## AlMe3 adsorbed on amorphous SiO2 with 4.1 Si-CH3 per nm², coverage 0.69 per nm², intact
r2SCAN+rVV10 results
remark: one small patch, and a learned potential made the glass; at best metastable, as a reacted form is lower in r2SCAN+rVV10
shortest bond from adsorbate Al to surface O: 2.11 angstrom
largest adsorption-induced change in Al-C bond length: 0.026 angstrom